{"formula": "amorphous InGaZnO4 of low density (5.53 g/cm³)", "case": "O atom (bonded to 2 In and 1 Ga; 3.55 Å from the defect) at an O vacancy holding one H (charge +1; as H on metal; the missing O was bonded to 4 In; nearest metals In at 2.2 Å, In at 2.3 Å, In at 2.5 Å, In at 2.5 Å and Ga at 3.5 Å)", "xc": "DFT (r2SCAN)", "remark": "such values missed their lab check; a learned potential made the glass", "¹⁷O quadrupole coupling C_Q (eQV_zz/h) [MHz]": 5.41, "ηQ": 0.09}